Relaxed structures from a DFT study of these cases:
- P on Si's site with added H near the interface of SiO2 on the polar faces of 4H-SiC
- P on Si's site near the interface of SiO2 on the polar faces of 4H-SiC

They can include metastable forms and reference structures, such as a clean host or a free molecule. Learned potentials proposed many of the starting structures, and made any amorphous part.

A periodic cell (C91H9O63PSi119, charge +2), relaxed in HSE06:
283
Lattice="11.0972 0 0 -0.4268 11.089 0 -0.8096 0.6209 25.9901" pbc="T T T"
C 4.062 4.633 0.507
C 3.172 7.623 0.632
C 7.967 1.044 0.737
C 4.935 1.634 0.657
C 0.972 5.298 0.725
C 6.159 6.863 0.707
C 8.278 9.028 0.71
C 10.855 0.111 0.776
C 1.89 2.38 0.768
C 10.017 3.049 0.799
C 7.036 3.888 0.783
C 9.188 6.066 0.809
C 0.187 8.288 0.811
C 5.308 9.816 0.789
C 2.322 10.559 0.767
Si 3.631 2.899 1.231
Si 2.755 5.851 1.163
Si 6.599 2.174 1.349
Si 5.739 5.129 1.286
Si 7.858 7.319 1.345
Si 4.879 8.084 1.327
Si 1.9 8.817 1.34
Si 7.039 10.325 1.266
Si 1.463 0.66 1.38
Si 0.609 3.578 1.383
Si 8.741 4.318 1.388
Si -0.222 6.583 1.434
Si 9.985 9.497 1.376
Si 4.037 11.043 1.359
Si 9.638 1.363 1.498
C 2.754 5.842 3.123
C 6.599 2.151 3.241
C 3.624 2.898 3.167
C 5.732 5.111 3.194
C 7.881 7.317 3.235
C 4.882 8.071 3.219
C 1.91 8.804 3.236
C 7.039 10.312 3.194
C 4.04 11.036 3.245
C 1.474 0.667 3.267
C 9.607 1.387 3.337
C 0.623 3.609 3.267
C 8.739 4.357 3.266
C -0.217 6.571 3.293
C 10.004 9.519 3.263
Si 6.176 0.428 3.849
Si 3.19 1.179 3.845
Si 5.314 3.389 3.83
Si 2.344 4.127 3.809
Si 7.441 5.594 3.843
Si 4.451 6.338 3.807
Si 1.502 7.069 3.838
Si 6.598 8.57 3.819
Si 0.215 1.896 3.911
Si 8.305 2.633 3.878
Si 10.449 4.843 3.883
Si 9.586 7.802 3.88
Si 3.611 9.307 3.851
Si 0.623 10.024 3.869
Si 8.732 10.749 3.888
C 5.318 3.383 5.74
C 2.346 4.128 5.73
C 7.446 5.596 5.745
C 4.456 6.339 5.72
C 1.498 7.07 5.743
C 6.596 8.565 5.729
C 6.177 0.417 5.755
C 3.191 1.173 5.762
C 0.206 1.899 5.791
C 8.306 2.633 5.765
C 10.448 4.85 5.769
C 9.589 7.806 5.772
C 3.612 9.304 5.759
C 0.627 10.028 5.773
C 8.733 10.754 5.777
Si 6.597 2.144 6.35
Si 5.735 5.113 6.344
Si 7.869 7.326 6.347
Si 4.891 8.06 6.33
Si 1.482 0.671 6.379
Si 9.586 1.396 6.369
Si 3.616 2.899 6.361
Si 0.644 3.63 6.366
Si 8.734 4.362 6.358
Si 2.766 5.844 6.366
Si -0.212 6.577 6.357
Si 1.91 8.791 6.363
Si 10.017 9.529 6.385
Si 7.027 10.277 6.368
Si 4.045 11.026 6.364
C 6.598 2.137 8.241
C 8.738 4.361 8.246
C 5.73 5.117 8.245
C -0.208 6.582 8.244
C 7.864 7.335 8.24
C 4.891 8.054 8.238
C 1.477 0.678 8.277
C 9.583 1.393 8.251
C 3.613 2.897 8.269
C 0.651 3.631 8.254
C 2.764 5.846 8.283
C 1.912 8.787 8.27
C 10.022 9.536 8.281
C 7.032 10.281 8.275
C 4.044 11.02 8.315
Si 10.046 3.109 8.838
Si 7.004 3.868 8.821
Si 9.168 6.115 8.814
Si 5.346 9.749 8.839
Si 7.884 0.924 8.895
Si 4.902 1.698 8.871
Si 1.912 2.406 8.909
Si 4.037 4.613 8.906
Si 1.054 5.348 8.901
Si 6.166 6.836 8.862
Si 3.201 7.566 8.884
Si 0.201 8.296 8.892
Si 8.314 9.045 8.891
Si 2.296 10.514 8.853
Si -0.663 11.269 8.898
C 10.055 3.095 10.702
C 6.984 3.863 10.676
C 9.155 6.129 10.667
C 7.874 0.921 10.81
C 4.902 1.679 10.824
C 1.913 2.412 10.822
C 4.04 4.601 10.821
C 1.058 5.354 10.816
C 6.122 6.879 10.803
C 3.256 7.583 10.836
C 0.219 8.293 10.791
C 8.31 9.049 10.792
C 5.325 9.705 10.804
C 2.307 10.519 10.763
C -0.658 11.277 10.797
Si 4.039 11.018 10.978
Si 8.739 4.359 11.088
Si 1.469 0.696 11.415
Si 6.627 2.175 11.449
Si 5.763 5.085 11.393
Si -0.258 6.563 11.4
Si 7.895 7.313 11.392
Si 1.906 8.799 11.435
Si 10.034 9.546 11.399
Si 7.055 10.284 11.439
Si 9.593 1.427 11.451
Si 3.59 2.899 11.508
Si 0.604 3.624 11.457
Si 2.769 5.824 11.463
P 4.894 8.05 11.459
H 3.654 10.698 12.658
C 8.739 4.335 12.81
C 1.488 0.68 13.271
C 5.822 5.076 13.258
C -0.286 6.529 13.298
C 7.904 7.264 13.272
C 4.912 8.051 13.331
C 1.888 8.799 13.305
C 10.026 9.556 13.267
C 7.017 10.275 13.312
C 9.576 1.446 13.419
C 6.615 2.171 13.373
C 0.56 3.62 13.405
C 2.783 5.855 13.356
C 3.586 2.919 13.464
C 3.993 10.957 13.681
Si 10.191 4.787 13.847
Si 7.643 5.429 13.793
Si 8.358 2.88 13.874
Si 4.552 6.267 13.913
Si 1.414 7.062 13.904
Si 9.599 7.813 13.853
Si 6.685 8.522 13.942
Si 0.622 10.054 13.902
Si 8.736 10.769 13.933
Si 6.205 0.431 14.002
Si 0.21 1.87 13.999
Si 5.353 3.414 13.969
Si 3.122 1.191 14.057
Si 2.234 4.193 14.052
Si 3.528 9.158 14.139
C 8.716 4.402 15.131
H 1.271 7.136 15.351
O 4.803 6.177 15.53
O 9.516 7.935 15.475
O 0.702 10.225 15.537
O 6.113 0.449 15.604
O 5.522 3.648 15.584
O 6.965 8.552 15.565
O 8.717 10.493 15.553
O 2.885 1.135 15.668
O 0.369 1.639 15.65
O 1.965 4.483 15.651
O 3.335 8.807 15.703
Si 8.46 8.988 16.137
H 8.695 4.438 16.217
Si 1.48 0.562 16.27
Si 5.18 4.928 16.525
H 10.375 1.809 17.118
Si 2.368 5.096 17.115
O 2.389 6.711 17.132
Si 6.226 0.723 17.188
Si 3.049 8.185 17.203
O 7.452 1.748 17.357
O 3.863 4.56 17.372
O 6.254 5.297 17.656
O 8.714 8.927 17.696
O 4.881 1.43 17.75
O 4.506 8.132 17.867
O 6.039 10.355 17.86
O 1.183 11.483 17.854
O 10.012 1.542 17.968
O 2.056 9.093 18.083
O 1.483 4.52 18.325
Si 8.603 2.152 18.419
O 8.705 3.776 18.502
O 8.945 6.472 18.717
Si 5.559 9.039 18.685
Si 8.377 7.971 18.959
Si 1.458 10.312 18.977
Si 4.552 2.199 19.15
O 6.766 8.046 19.069
O 2.993 2.586 19.28
Si 5.876 5.027 19.259
O 5.486 3.47 19.378
Si 8.697 5.062 19.493
Si 1.877 3.674 19.671
H 4.816 5.909 19.736
O 0.051 10.009 19.679
O 8.169 1.459 19.808
O 4.853 9.55 20.022
O 7.22 5.213 20.135
O 0.53 2.969 20.216
O 2.506 10.657 20.176
O 4.966 1.152 20.294
O 9.035 8.592 20.275
O 9.796 4.831 20.642
Si 4.052 10.764 20.698
Si 10.076 9.683 20.844
O 2.428 4.648 20.867
Si 8.67 1.161 21.309
Si -0.511 3.583 21.31
O 9.237 10.971 21.335
O 9.536 2.457 21.759
O 1.059 6.695 21.759
O -0.244 9.008 22.089
O 7.345 0.933 22.227
Si 1.657 5.244 22.172
O 4.509 10.684 22.245
O 0.419 4.216 22.495
Si 0.201 7.625 22.767
Si 5.623 11.526 23.084
O 9.979 6.78 23.218
O 2.543 5.5 23.501
O 5.231 1.57 23.859
O 8.83 4.46 24.127
O 1.152 7.91 24.052
O 4.119 3.7 24.239
O 9.766 2.032 24.341
O 5.084 5.992 24.325
O 3.94 8.184 24.282
O 6.685 8.244 24.299
O 2.385 10.115 24.347
O 6.164 10.648 24.316
O 2.627 1.584 24.383
O 8.714 10.377 24.357
O 0.002 11.244 24.35
Si 9.595 5.872 24.485
Si 3.685 5.176 24.603
Si 4.079 2.205 24.759
Si 5.324 7.515 24.825
Si 2.444 8.56 24.767
Si 7.32 9.671 24.843
Si 1.502 11.321 24.91
Si 9.636 11.627 24.9
Si 8.8 3.12 25.062
O -0.095 5.657 25.309
O 7.453 2.14 25.356
O 8.565 6.765 25.371
H 0.999 3.008 25.664
H 6.257 4.496 25.679
H -0.642 8.864 25.707
H 4.468 10.448 25.686

A periodic cell (C91H9O63PSi119, charge +1, net moment 1 μB), relaxed in HSE06:
283
Lattice="11.0972 0 0 -0.4268 11.089 0 -0.8096 0.6209 25.9901" pbc="T T T"
C 4.061 4.638 0.5
C 4.934 1.639 0.648
C 3.171 7.628 0.627
C 7.965 1.05 0.729
C 0.971 5.302 0.72
C 6.158 6.866 0.7
C 8.276 9.033 0.702
C 10.852 0.116 0.769
C 1.888 2.385 0.76
C 10.015 3.054 0.792
C 7.035 3.893 0.776
C 9.186 6.069 0.804
C 0.184 8.292 0.803
C 5.307 9.821 0.779
C 2.319 10.564 0.76
Si 3.629 2.902 1.226
Si 2.753 5.854 1.161
Si 6.598 2.179 1.344
Si 5.738 5.132 1.284
Si 7.856 7.323 1.342
Si 4.878 8.089 1.323
Si 1.897 8.822 1.336
Si 7.037 10.331 1.262
Si 1.46 0.665 1.376
Si 0.608 3.582 1.382
Si 8.739 4.321 1.387
Si -0.224 6.586 1.43
Si 9.983 9.502 1.371
Si 4.035 11.047 1.354
Si 9.635 1.368 1.496
C 2.752 5.844 3.117
C 6.598 2.154 3.232
C 3.623 2.901 3.155
C 5.731 5.112 3.187
C 7.88 7.321 3.227
C 4.881 8.075 3.208
C 1.906 8.808 3.226
C 7.038 10.317 3.184
C 4.037 11.041 3.235
C 1.47 0.672 3.257
C 9.604 1.391 3.332
C 0.621 3.611 3.261
C 8.738 4.359 3.261
C -0.219 6.573 3.285
C 10.002 9.524 3.254
Si 6.174 0.433 3.847
Si 3.186 1.183 3.842
Si 5.312 3.388 3.828
Si 2.343 4.126 3.807
Si 7.441 5.596 3.839
Si 4.45 6.342 3.802
Si 1.499 7.074 3.836
Si 6.597 8.575 3.814
Si 3.608 9.311 3.844
Si 0.213 1.899 3.913
Si 8.301 2.636 3.882
Si 10.448 4.846 3.883
Si 9.587 7.807 3.874
Si 0.62 10.03 3.866
Si 8.73 10.754 3.886
C 6.174 0.42 5.743
C 3.185 1.177 5.747
C 5.315 3.378 5.732
C 2.346 4.123 5.721
C 7.446 5.598 5.735
C 4.456 6.342 5.708
C 1.497 7.075 5.736
C 6.598 8.569 5.716
C 3.609 9.309 5.74
C 0.203 1.9 5.791
C 8.3 2.635 5.767
C 10.446 4.852 5.766
C 9.593 7.811 5.759
C 0.622 10.036 5.762
C 8.732 10.759 5.769
Si 5.732 5.107 6.329
Si 7.875 7.332 6.332
Si 4.889 8.069 6.321
Si 1.484 0.672 6.389
Si 9.582 1.399 6.375
Si 6.59 2.14 6.365
Si 3.616 2.894 6.371
Si 0.643 3.631 6.369
Si 8.731 4.365 6.362
Si 2.765 5.839 6.351
Si -0.212 6.581 6.358
Si 1.907 8.805 6.357
Si 10.015 9.535 6.385
Si 7.025 10.282 6.367
Si 4.037 11.033 6.36
C 8.734 4.364 8.248
C 5.729 5.106 8.217
C -0.207 6.587 8.242
C 7.876 7.341 8.212
C 4.892 8.067 8.224
C 1.484 0.674 8.284
C 9.58 1.396 8.253
C 6.586 2.129 8.257
C 3.619 2.887 8.278
C 0.648 3.632 8.253
C 2.761 5.834 8.253
C 1.905 8.808 8.251
C 10.017 9.539 8.277
C 7.028 10.286 8.264
C 4.033 11.03 8.261
Si 10.043 3.112 8.842
Si 6.996 3.862 8.828
Si 9.167 6.121 8.818
Si 6.184 6.821 8.798
Si 3.174 7.564 8.821
Si 5.319 9.806 8.834
Si 7.88 0.922 8.908
Si 4.887 1.654 8.929
Si 1.914 2.406 8.914
Si 4.039 4.608 8.898
Si 1.056 5.349 8.898
Si 0.205 8.305 8.89
Si 8.303 9.051 8.888
Si 2.336 10.528 8.898
Si -0.659 11.273 8.898
C 10.052 3.103 10.706
C 6.977 3.867 10.686
C 9.15 6.139 10.675
C 6.156 6.849 10.716
C 3.22 7.574 10.743
C 7.871 0.913 10.827
C 1.913 2.416 10.821
C 4.045 4.607 10.814
C 1.066 5.359 10.813
C 0.222 8.299 10.788
C 8.304 9.05 10.792
C 5.31 9.757 10.761
C 2.335 10.527 10.795
C -0.663 11.281 10.79
C 4.888 1.632 10.866
Si 8.732 4.365 11.094
P 4.899 8.053 11.091
Si 1.474 0.685 11.402
Si 5.757 5.095 11.404
Si -0.252 6.57 11.397
Si 7.888 7.327 11.412
Si 1.916 8.82 11.432
Si 10.031 9.551 11.388
Si 9.592 1.43 11.454
Si 6.608 2.167 11.452
Si 3.604 2.893 11.499
Si 0.61 3.628 11.455
Si 2.784 5.833 11.458
Si 7.039 10.267 11.463
Si 4.01 10.988 11.497
C 8.739 4.352 12.818
H 4.944 8.188 12.807
C 10.025 9.564 13.249
C 1.484 0.684 13.256
C 5.814 5.113 13.292
C -0.277 6.538 13.293
C 7.888 7.289 13.32
C 1.912 8.798 13.312
C 9.591 1.461 13.426
C 6.628 2.185 13.375
C 0.572 3.635 13.404
C 2.806 5.877 13.357
C 7.02 10.27 13.363
C 4.024 10.973 13.423
C 3.588 2.928 13.456
Si 10.2 4.798 13.844
Si 7.646 5.444 13.813
Si 8.363 2.889 13.874
Si 1.43 7.073 13.903
Si 9.615 7.826 13.852
C 4.932 8.086 13.944
Si 0.622 10.055 13.878
Si 8.751 10.785 13.937
Si 6.173 0.442 13.988
Si 3.163 1.156 13.963
Si 0.236 1.88 13.998
Si 5.354 3.413 13.966
Si 2.253 4.204 14.043
Si 4.549 6.276 14.056
Si 6.715 8.549 14.14
Si 3.515 9.262 14.221
C 8.731 4.408 15.137
H 1.287 7.123 15.353
O 9.639 7.971 15.48
O 0.642 10.228 15.515
O 6.061 0.465 15.599
O 2.955 1.019 15.588
O 5.526 3.554 15.597
O 8.819 10.542 15.566
O 0.45 1.668 15.653
O 2.004 4.49 15.653
O 4.739 6.021 15.654
O 7.135 8.589 15.726
O 3.136 9.051 15.806
Si 1.534 0.535 16.229
H 8.718 4.442 16.222
Si 8.64 9.044 16.189
Si 5.166 4.777 16.593
H 10.41 1.81 17.093
Si 2.395 5.091 17.122
O 2.456 6.707 17.13
Si 6.215 0.791 17.168
Si 3.01 8.233 17.22
O 7.468 1.79 17.329
O 3.843 4.446 17.451
O 6.253 5.162 17.707
O 8.91 8.98 17.749
O 4.9 1.541 17.756
O 4.509 8.21 17.806
O 1.251 11.44 17.819
O 10.033 1.567 17.946
O 6.028 10.444 17.881
O 1.994 9.001 18.207
O 1.475 4.539 18.328
Si 8.623 2.172 18.397
O 8.725 3.794 18.524
Si 5.572 9.086 18.639
O 8.95 6.497 18.727
Si 8.424 8.014 18.956
O 6.813 8.112 18.969
Si 1.448 10.306 18.996
Si 4.532 2.218 19.19
O 2.962 2.565 19.323
Si 5.872 5.018 19.317
Si 8.702 5.088 19.502
O 5.428 3.49 19.55
Si 1.86 3.684 19.67
H 4.845 5.967 19.739
O 0.026 10.087 19.706
O 8.188 1.463 19.783
O 4.868 9.526 20.01
O 0.507 2.99 20.217
O 7.231 5.231 20.162
O 2.505 10.641 20.193
O 4.966 1.12 20.276
O 9.028 8.608 20.315
O 9.799 4.872 20.656
Si 4.058 10.735 20.688
O 2.415 4.659 20.868
Si 10.066 9.714 20.866
Si 8.657 1.185 21.298
Si -0.525 3.609 21.314
O 9.22 10.994 21.367
O 9.509 2.49 21.752
O 1.053 6.708 21.762
O -0.239 9.029 22.099
O 7.325 0.96 22.206
Si 1.65 5.255 22.173
O 4.519 10.664 22.237
O 0.411 4.228 22.502
Si 0.197 7.64 22.769
Si 5.617 11.53 23.07
O 9.973 6.795 23.218
O 2.541 5.507 23.5
O 5.215 1.567 23.843
O 8.831 4.465 24.118
O 1.149 7.917 24.054
O 4.118 3.705 24.231
O 9.76 2.035 24.332
O 5.081 5.998 24.316
O 3.937 8.19 24.277
O 6.679 8.253 24.29
O 2.382 10.121 24.341
O 6.172 10.663 24.303
O 0 11.251 24.343
O 2.62 1.591 24.377
O 8.715 10.378 24.352
Si 9.592 5.878 24.481
Si 3.683 5.181 24.601
Si 4.074 2.21 24.753
Si 5.321 7.52 24.821
Si 2.442 8.568 24.767
Si 7.318 9.678 24.838
Si 1.499 11.327 24.906
Si 9.634 11.632 24.895
Si 8.798 3.125 25.056
O 7.448 2.148 25.347
O -0.099 5.664 25.302
O 8.556 6.765 25.365
H 0.995 3.015 25.656
H 6.257 4.501 25.672
H -0.645 8.867 25.699
H 4.467 10.454 25.677

A periodic cell (C91H9O63PSi119), relaxed in HSE06:
283
Lattice="11.0972 0 0 -0.4268 11.089 0 -0.8096 0.6209 25.9901" pbc="T T T"
C 4.059 4.633 0.512
C 3.167 7.623 0.636
C 7.965 1.046 0.742
C 4.935 1.633 0.658
C 0.969 5.299 0.733
C 6.155 6.862 0.711
C 8.273 9.03 0.711
C 10.851 0.112 0.779
C 1.887 2.38 0.772
C 10.015 3.05 0.803
C 7.033 3.889 0.788
C 9.185 6.067 0.815
C 0.182 8.288 0.816
C 5.306 9.816 0.791
C 2.318 10.56 0.771
Si 3.628 2.897 1.243
Si 2.751 5.85 1.18
Si 5.736 5.128 1.301
Si 4.875 8.085 1.339
Si 7.035 10.326 1.28
Si 1.46 0.66 1.392
Si 6.598 2.175 1.36
Si 0.608 3.578 1.397
Si 8.738 4.318 1.4
Si -0.225 6.583 1.446
Si 7.854 7.32 1.356
Si 1.895 8.817 1.353
Si 9.981 9.498 1.387
Si 4.035 11.042 1.371
Si 9.634 1.364 1.51
C 2.751 5.841 3.131
C 6.596 2.15 3.244
C 3.621 2.897 3.168
C 5.728 5.11 3.2
C 7.877 7.317 3.238
C 4.878 8.071 3.222
C 1.906 8.803 3.239
C 7.036 10.312 3.197
C 4.036 11.035 3.248
C 1.469 0.666 3.269
C 9.603 1.386 3.342
C 0.621 3.607 3.273
C 8.737 4.355 3.271
C -0.22 6.57 3.298
C 10.001 9.519 3.267
Si 5.31 3.385 3.846
Si 2.343 4.125 3.828
Si 4.449 6.339 3.825
Si 6.593 8.57 3.837
Si 6.173 0.427 3.866
Si 3.186 1.178 3.861
Si 0.212 1.894 3.928
Si 8.299 2.631 3.896
Si 10.446 4.842 3.898
Si 7.438 5.593 3.857
Si 1.499 7.07 3.857
Si 9.582 7.802 3.893
Si 3.607 9.306 3.868
Si 0.621 10.024 3.886
Si 8.727 10.748 3.905
C 5.314 3.377 5.744
C 2.346 4.126 5.739
C 7.443 5.593 5.747
C 4.455 6.341 5.728
C 6.593 8.564 5.735
C 6.172 0.415 5.755
C 3.185 1.172 5.76
C 0.203 1.896 5.8
C 8.298 2.63 5.774
C 10.445 4.847 5.774
C 1.496 7.072 5.752
C 9.586 7.805 5.773
C 3.609 9.303 5.76
C 0.626 10.026 5.778
C 8.726 10.752 5.784
Si 1.484 0.667 6.405
Si 9.58 1.393 6.389
Si 6.587 2.135 6.379
Si 3.615 2.891 6.388
Si 0.643 3.628 6.384
Si 8.729 4.359 6.375
Si 5.73 5.107 6.356
Si 2.766 5.845 6.388
Si -0.214 6.577 6.374
Si 7.865 7.325 6.363
Si 4.887 8.065 6.363
Si 1.913 8.795 6.394
Si 10.015 9.529 6.399
Si 7.016 10.275 6.398
Si 4.037 11.027 6.387
C 8.733 4.357 8.25
C 5.726 5.107 8.236
C -0.209 6.582 8.247
C 7.861 7.33 8.239
C 1.481 0.67 8.292
C 9.578 1.39 8.259
C 6.582 2.125 8.259
C 3.615 2.884 8.285
C 0.648 3.63 8.26
C 2.766 5.847 8.289
C 4.892 8.064 8.255
C 1.918 8.794 8.287
C 10.02 9.534 8.277
C 7.014 10.278 8.29
C 4.034 11.022 8.281
Si 6.994 3.856 8.833
Si 9.164 6.115 8.83
Si 7.875 0.916 8.922
Si 4.885 1.651 8.938
Si 1.911 2.401 8.925
Si 10.042 3.105 8.85
Si 4.035 4.604 8.917
Si 1.057 5.35 8.913
Si 6.158 6.826 8.869
Si 3.209 7.571 8.929
Si 0.205 8.299 8.902
Si 8.307 9.046 8.899
Si 5.302 9.781 8.903
Si 2.332 10.524 8.916
Si -0.663 11.265 8.908
C 10.055 3.094 10.708
C 6.983 3.85 10.682
C 9.154 6.126 10.673
C 7.871 0.911 10.824
C 1.907 2.408 10.828
C 4.036 4.598 10.822
C 1.064 5.354 10.819
C 6.131 6.82 10.769
C 0.218 8.289 10.79
C 8.325 9.049 10.776
C 5.274 9.769 10.811
C 2.321 10.528 10.803
C -0.668 11.275 10.796
C 4.882 1.642 10.865
C 3.289 7.593 10.852
Si 8.734 4.36 11.091
Si 1.465 0.677 11.407
Si 5.76 5.075 11.389
Si -0.261 6.561 11.396
Si 7.865 7.324 11.409
Si 1.922 8.799 11.423
Si 10.027 9.54 11.393
Si 9.581 1.42 11.452
Si 6.609 2.158 11.451
Si 3.598 2.893 11.501
Si 0.607 3.625 11.455
Si 2.786 5.851 11.456
P 5.036 8.096 11.516
Si 7.021 10.242 11.46
Si 4.003 11.001 11.483
H 6.533 8.514 12.075
C 8.739 4.327 12.814
C 1.472 0.675 13.262
C 5.815 5.08 13.264
C -0.28 6.524 13.296
C 7.925 7.23 13.299
C 1.867 8.794 13.292
C 10.01 9.552 13.262
C 7.021 10.319 13.344
C 9.585 1.45 13.425
C 6.616 2.182 13.38
C 0.563 3.621 13.405
C 2.78 5.848 13.354
C 4.87 8.04 13.381
C 4.015 10.976 13.401
C 3.58 2.917 13.46
Si 10.193 4.784 13.841
Si 7.646 5.423 13.797
Si 8.358 2.872 13.871
Si 4.538 6.28 13.914
Si 1.419 7.065 13.89
Si 9.6 7.801 13.852
Si 6.675 8.528 13.881
Si 0.606 10.044 13.881
Si 8.727 10.78 13.933
Si 6.168 0.438 13.972
Si 3.155 1.144 13.961
Si 0.221 1.871 13.987
Si 5.346 3.414 13.958
Si 2.24 4.189 14.038
Si 3.53 9.218 14.031
C 8.722 4.387 15.131
H 1.266 7.139 15.337
O 4.79 6.174 15.539
O 9.54 7.944 15.479
O 6.981 8.561 15.539
O 0.67 10.212 15.524
O 6.036 0.459 15.585
O 2.947 1.026 15.589
O 0.422 1.656 15.647
O 5.505 3.64 15.587
O 3.336 8.934 15.646
O 8.737 10.509 15.56
O 1.985 4.486 15.653
Si 8.461 8.994 16.105
Si 1.522 0.543 16.214
H 8.707 4.425 16.216
Si 5.178 4.926 16.512
Si 6.204 0.751 17.148
H 10.383 1.766 17.081
Si 2.39 5.14 17.088
O 2.431 6.755 17.082
Si 3.07 8.247 17.109
O 7.436 1.775 17.328
O 3.871 4.583 17.395
O 6.259 5.288 17.649
O 8.713 8.938 17.676
O 4.873 1.462 17.751
O 4.522 8.185 17.8
O 1.214 11.496 17.814
O 10.006 1.553 17.944
O 6.051 10.405 17.859
O 2.075 9.104 18.054
O 1.499 4.596 18.322
Si 8.595 2.159 18.384
O 8.699 3.78 18.511
Si 5.563 9.072 18.642
O 8.931 6.48 18.708
Si 8.37 7.987 18.927
Si 1.471 10.324 18.931
Si 4.538 2.224 19.143
O 6.761 8.072 19.054
Si 5.862 5.045 19.243
O 2.977 2.612 19.271
O 5.466 3.493 19.407
Si 8.678 5.075 19.485
Si 1.874 3.718 19.646
H 4.813 5.943 19.716
O 0.064 10.019 19.651
O 8.168 1.461 19.78
O 4.85 9.567 19.988
O 7.203 5.231 20.13
O 0.518 3.017 20.182
O 9.04 8.598 20.248
O 2.502 10.665 20.154
O 4.944 1.176 20.293
O 9.769 4.853 20.648
Si 4.048 10.775 20.67
Si 10.084 9.688 20.808
O 2.429 4.66 20.871
Si 8.671 1.164 21.278
Si -0.522 3.602 21.289
O 9.244 10.976 21.307
O 9.54 2.459 21.734
O 1.055 6.698 21.764
O -0.247 9.009 22.065
O 7.348 0.936 22.206
Si 1.653 5.246 22.174
O 4.513 10.686 22.22
O 0.409 4.219 22.483
Si 0.195 7.635 22.762
Si 5.623 11.529 23.064
O 9.975 6.79 23.224
O 2.533 5.493 23.509
O 5.226 1.57 23.844
O 1.146 7.924 24.046
O 8.835 4.461 24.129
O 4.119 3.7 24.241
O 9.76 2.032 24.339
O 5.073 5.995 24.324
O 3.933 8.186 24.285
O 6.675 8.248 24.303
O 6.165 10.652 24.295
O 2.628 1.583 24.384
O 2.381 10.118 24.352
O 8.71 10.379 24.358
O 0 11.249 24.353
Si 9.594 5.876 24.492
Si 3.678 5.174 24.615
Si 4.082 2.204 24.763
Si 5.315 7.516 24.835
Si 2.438 8.564 24.777
Si 7.313 9.676 24.847
Si 1.499 11.324 24.92
Si 9.632 11.629 24.907
Si 8.799 3.121 25.07
O -0.096 5.668 25.312
O 7.45 2.143 25.357
O 8.556 6.762 25.373
H 0.995 3.009 25.669
H 6.254 4.497 25.684
H -0.647 8.864 25.712
H 4.467 10.448 25.688
